We ran PBE on Ga₃Ni₂CoNd₃ (No. 174) and found that its formation energy is -0.48 eV/atom. When CuNaSe (No. 129) is calculated with optB86b-vdW, the formation energy is -0.61 eV/atom. We ran PBE on PtRhEr₂ (No. 123) and found that its formation energy is -1.07 eV/atom. We ran PBE on CsCu2VSe4 (Ama2) and found that its formation energy is -0.74 eV/atom. When MgGa2ZrN4 (P-3m1) is calculated with r²SCAN+rVV10, the formation energy is -1.04 eV/atom. We ran r2SCAN on Co₂CaSrN₂ (No. 47) and found that its formation energy is -0.64 eV/atom. When Cd₄Ag₂PtRh (No. 123) is calculated with r²SCAN+rVV10, the formation energy is -0.18 eV/atom. As measured, TaBr5 (orthorhombic, Pbam) has a formation enthalpy of -598.3 kJ/mol (298 K). We ran rev-vdW-DF2 on tantalum pentabromide (No. 12) and found that its formation energy is -0.92 eV/atom. We ran r2SCAN on SnCuPd (No. 62) and found that its formation energy is -0.21 eV/atom. We ran r2SCAN on LaLiGe (No. 194) and found that its formation energy is -0.77 eV/atom. We ran LDA on SrB₂C₆ (No. 191) and found that its formation energy is -0.18 eV/atom. We ran HSEsol on Al₂CuNaTe₄ (No. 121) and found that its formation energy is -0.57 eV/atom.